First-principles data

ZnIr<sub>2</sub>Zr<sub>2</sub> (No. 71) was studied in DFT-r2SCAN, where its mass density equals 11.74 g/cm3, its energy relative to the most stable decomposition products equals 81 meV/atom, its cohesive energy equals 6.21 eV/atom and its D(E<sub>F</sub>) equals 0.84 per eV per atom. The (110) facet of Au<sub>3</sub>Sc<sub>2</sub> (No. 139) was studied in DFT-r2SCAN, where its work function Φ equals 4.0 eV. Within DFT-r2SCAN, the (331) facet of Heusler Ni<sub>2</sub>LiGe (no spin) is found to have an E<sub>surf</sub> of 1.3 J/m2. Within r2SCAN, against HSE06's band edges, interstitial carbon in indium monophosphide is found to have a donor ionisation energy (E<sub>C</sub> − E<sub>D</sub>) of 0.36 eV, an E<sub>A</sub> − E<sub>V</sub> of 0.99 eV and a deepest defect transition level, from the nearer of the VBM and CBM of 0.63 eV. Within r2SCAN+rVV10, tetragonal dimolybdenum boride (No. 140) is found to have a formation energy per atom of -0.3 eV/atom. Experimentally, it has a formation enthalpy of -25.5 kcal/mol (298 K). Ga27BiAs26 (F-43m) was studied in DFT-PBEsol, where its average volume per atom equals 23 Å^3/atom. Within DFT-r2SCAN, In<sub>2</sub>RhLi (No. 225) is found to have a mass density of 8.35 g/cm3, an energy relative to the most stable decomposition products of -20 meV/atom, a cohesive energy of 3.45 eV/atom and a D(E<sub>F</sub>) of 0.35 per eV per atom. Within r2SCAN+rVV10, AgBa<sub>2</sub>O<sub>2</sub>Cl (No. 166) is found to have a bulk modulus B<sub>0</sub> of 50 GPa. Within r2SCAN+rVV10, the (101) surface of D022-ScAl3 (I4/mmm) is found to have an E<sub>surf</sub> of 1.5 J/m2. ZnCu<sub>2</sub>Hf (No. 225) was studied in r2SCAN+rVV10, where its mass density equals 10.89 g/cm3, its energy relative to the most stable decomposition products equals -2 meV/atom, its cohesive energy equals 4.38 eV/atom and its D(E<sub>F</sub>) equals 0.31 per eV per atom. The (100) facet of MnMg<sub>26</sub>O<sub>27</sub> (No. 225) was studied in DFT-r2SCAN, where its E<sub>surf</sub> equals 1.1 J/m2. Within r2SCAN+rVV10, Al<sub>2</sub>RhLi (No. 225) is found to have a mass density of 5.08 g/cm3, an energy relative to the most stable decomposition products of -26 meV/atom, a cohesive energy of 4.46 eV/atom and a D(E<sub>F</sub>) of 0.35 per eV per atom. The (201) facet of AuSc<sub>2</sub> (No. 62) was studied in DFT-r2SCAN, where its work function Φ equals 3.3 eV. Within r2SCAN, against HSE06's band edges, Mn on Ga's site in wurtzite GaN (P63mc) is found to have a donor ionisation energy (E<sub>C</sub> − E<sub>D</sub>) of 1.84 eV, an E<sub>A</sub> − E<sub>V</sub> of 2.10 eV and a deepest defect transition level, from the nearer of the VBM and CBM of 1.36 eV. Within DFT-r2SCAN, NbSi<sub>31</sub> (No. 217) is found to have a mass density of 2.44 g/cm3, an energy relative to the most stable decomposition products of 149 meV/atom, a cohesive energy of 4.62 eV/atom and a D(E<sub>F</sub>) of 0.23 per eV per atom. Within DFT-HSE06, ordered Ba<sub>0.0625</sub>Ca<sub>0.9375</sub>S (No. 229) is found to have a calculated E<sub>gap</sub> of 3.4 eV. AuBa<sub>2</sub>O<sub>2</sub>Br (No. 166) was studied in r2SCAN+rVV10, where its formation energy per atom equals -2.2 eV/atom. Within QSGW, Zr<sub>2</sub>ON<sub>2</sub> (No. 12) is found to have a minimum direct band gap (QSGW) of 3.71 eV. The (001) surface of SrIr2Si2 (I4/mmm) (another cut) was studied in r2SCAN+rVV10, where its E<sub>surf</sub> equals 1.4 J/m2. Within r2SCAN+rVV10, GaYI (No. 164) is found to have an average volume per atom of 29 Å^3/atom. Within r2SCAN+rVV10, the (110) facet of AlSc<sub>3</sub>O (No. 221) is found to have a work function Φ of 2.9 eV. Ir<sub>2</sub>MgCa<sub>2</sub> (No. 71) (no spin) was studied in DFT-r2SCAN, where its average volume per atom equals 21 Å^3/atom. Within DFT-HSE06, AgSr<sub>2</sub>O<sub>2</sub>Br (No. 166) is found to have a calculated smallest valence-to-conduction band separation at the same k-point of 4.35 eV. Within r2SCAN+rVV10, Ir<sub>2</sub>BaGe<sub>2</sub> (No. 139) is found to have a mass density of 10.60 g/cm3, a cohesive energy of 5.80 eV/atom and a D(E<sub>F</sub>) of 0.201 per eV per atom. The (10-12) facet of Os<sub>2</sub>B<sub>3</sub> (No. 194) was studied in r2SCAN+rVV10, where its work function Φ equals 5.2 eV. Within r2SCAN+rVV10, the (103) facet of Co<sub>2</sub>CaGe<sub>2</sub> (No. 139) (no spin) is found to have an E<sub>surf</sub> of 1.6 J/m2. Within DFT-PBEsol, PdLu<sub>8</sub>Na<sub>7</sub>S<sub>16</sub> (No. 160) is found to have a net magnetic moment μ of 0.0 μB/atom. Within r2SCAN+rVV10, the (0001) facet of AgSr<sub>2</sub>O<sub>2</sub>Cl (No. 166) is found to have an E<sub>surf</sub> of 0.7 J/m2. Within r2SCAN+rVV10, the (211) facet of L21 AlZrCu<sub>2</sub> is found to have a work function Φ of 4.0 eV. Substitutional magnesium on the gallium site in β-gallium sesquioxide was studied in the study of a defect (r2SCAN, against HSE06's band edges, with one trapped carrier's self-interaction removed), where its defect formation energy at mid-gap under the most favorable growth conditions equals 1.02 eV. The (110) facet of Zn<sub>16</sub>OS<sub>15</sub> (No. 217) was studied in DFT-r2SCAN, where its E<sub>surf</sub> equals 0.5 J/m2. The (111) facet of Mg<sub>2</sub>YGe<sub>2</sub> (No. 123) was studied in DFT-r2SCAN, where its E<sub>surf</sub> equals 0.9 J/m2.